Simulation summary

At the HSE06 level, NaNpGeO6 (P312) shows a computed Eg (direct) of 2.92 eV. At the r2SCAN+rVV10 level, ThRuC6 (P6/mmm) shows a volume per atom of 12.0 Å3/atom. According to r2SCAN+rVV10, Au1 Rb1 S2 (P4/mbm, No. 127) has a magnetic moment per atom of 0.00 μ_B/atom. According to r2SCAN+U, TlCrMo2O8 (Pnma) has an E_form of -1.95 eV/atom. At the HSE06 level, Ba1 Hf1 S1 Se2 (Pnma, No. 62) shows a computed Eg (direct) of 1.42 eV. According to r2SCAN, Cr2 I1 Se1 Te1 (Pnma, No. 62) has a volume per atom of 30.3 Å3/atom. At the the learned potential PET-OMATPES, at its own relaxed structure and not DFT's level, La4 Na1 Ni1 O8 (C2/m, No. 12) shows a MLIP-relaxed volume of 13.81 Å3/atom, a formation energy from a machine learning potential at its own optimized geometries of -3.025 eV/atom and a formation energy with respect to competing phases, with relaxations and energies from the same ML interatomic potential of 27 meV per atom. According to r2SCAN, Al1 V4 (I4/m, No. 87) has a magnetic moment per atom of 0.00 μ_B/atom.